Simulation summary

According to rev-vdW-DF2, P in place of one W atom 4.6 Å below the W(100) surface (remark: this method missed its lab check on pure metals) has a substitution energy (P taken from gaseous PH3 minus 3/2 H2, W returned to solid W) of 1.41 eV.

According to rev-vdW-DF2, the CHCCHCCCHCHO/Ru(10-11) adsorption system has a zero-point energy change on adsorption of 0.03 eV, a net Bader charge on the adsorbate of -1.42 e, a work function change on adsorption (one adsorbate per 0.93 nm²) of -0.77 eV and a highest harmonic wavenumber of the adsorbate of 3025 cm-1.

According to HSE06, substitutional F on the O site (F_O) in rutile (TiO2) (charge 0, spin 1/2, about Cs symmetry, nucleus: O with 3 Ti at 1.88 to 2.02 Å, 2.02 Å from the atom with the most spin) (remark: the sign means little, as η is near 1) has a quadrupole coupling eQVzz/h of ¹⁷O of 1.33 MHz and a field-gradient asymmetry η of 0.91.

At the r2SCAN ΔSCF on r2SCAN+rVV10 geometries level, a C atom (in C7H5O2Ru; bonded to H, 2 C and Ru; one of 5 alike) of the adsorbed product of the step O-H* + RuCpEt(CO)2 → O-Ru(C5H5)(CO)2* + C2H6 on α-cristobalite SiO2(101) with 4.9 single silanols per nm² (coverage 0.61 per nm²) (remark: its lab check passed, but had no case like this; the product may have lower forms) shows a core-level C 1s binding energy (from the vacuum level of the adsorbate-free surface, calibrated to one measured line) of 291.38 eV.

At the PBEsol on r2SCAN+rVV10 geometries level, S in place of N at the 180° domain wall on (10-10) in wurtzite AlN (the zigzag inversion boundary IDB*, charge +1, one defect per 93 Å² of wall, wall moving held flat) (remark: not checked against measurements; uncorrected for its images' field, which can attract the wall) shows a barrier for the wall to step through the defect (easier direction) of 3.153 eV, a barrier for the wall to step through the defect (harder direction) of 3.345 eV, a highest overall climb for the wall to pass the defect (easier direction) of 3.387 eV and a highest overall climb for the wall to pass the defect (harder direction) of 3.458 eV.

At the TASK on r2SCAN geometries level, Al-substituted In2O3 (Ia-3, 3.12% of In atoms replaced, dopant density 9.5×10²⁰ cm⁻³) (neutral dopant in a periodic supercell, site coordinated by 6 O, undoped r2SCAN lattice parameters, site symmetry -3, without SOC) (remark: not checked against measurements; another form is close in energy, and other methods may prefer it) shows a dopant scattering potential for electrons (rms matrix element times cell volume, between states 0.62 Å⁻¹ apart and 1.21 eV from the band edge) of 29 eV Å³.

At the HSE06-D3(BJ)//r2SCAN+rVV10 level, the reaction AlCH3(g) + H* → AlH(CH3)* (insertion in a surface bond) at a surface C atom on 4H-SiC(000-1) covered with H (lateral cell area of 0.98 nm²) (remark: not checked against measurements) shows an adsorption energy before reaction (negative if bound) of -0.44 eV and a reaction energy (from the separated reactants to the product) of -1.87 eV.

At the rev-vdW-DF2 level, TiCl* on N/Ti-terminated TiN(100) shows a shortest bond from adsorbate Ti to surface N of 1.86 Å, a shortest bond from adsorbate Ti to surface Ti of 2.87 Å, a shortest bond from adsorbate Cl to surface Ti of 2.70 Å and a Ti-Cl bond length within the adsorbate of 2.32 Å.

At the LAK on r2SCAN geometries level, an O atom (bonded to 1 In, 1 Ga and 2 Zn at 1.80 to 2.22 Å) in amorphous In-Ga-Zn-O (In:Ga:Zn = 5:1:3) (defect-free, melt-quenched sample 2) (remark: such values missed their lab check; a learned potential made the glass) shows a quadrupole coupling C_Q of ¹⁷O of -2.38 MHz.

According to harmonic transition-state theory on r2SCAN+rVV10//rev-vdW-DF2, the dissociation of adsorbed HCHO into adsorbed CH2 and O on the Ni/Si-terminated NiSi(111) surface (remark: the same calculation in rev-vdW-DF2 missed its lab check on barriers) has a log10 of the forward rate constant in s⁻¹ (200 °C) of 5.2, a log10 of the forward rate constant in s⁻¹ (300 °C) of 6.5, a log10 of the forward rate constant in s⁻¹ (400 °C) of 7.5, a log10 of the backward rate constant in s⁻¹ (300 °C, per site at unit coverages) of -4.7 and a log10 of the reaction probability per collision from the gas (300 °C) of 0.0.

According to r2SCAN + Landauer transport, W substituting for Ni at the Σ5 (310)[001] symmetric tilt grain boundary in CsCl-type NiAl (3.86 solute atoms per nm²) (remark: this method missed its lab check on pure metals' clean boundaries; may not be converged) has a specific resistance added to the clean boundary's of 0.291 fΩ m², a specific resistance of 0.865 fΩ m², a mean electron reflection probability of 46.4 % and a Landauer conductance per area of 0.5362 ×10¹⁵ S/m².

According to optB88-vdW//rev-vdW-DF2, the reaction vtms* → Si(CH3)2(CHCH2)* + CH3* on Al-terminated θ-CuAl2(001) (vtms: vinyltrimethylsilane, SiC5H12) (remark: not checked against measurements) has a reaction energy (each species adsorbed separately) of 0.10 eV.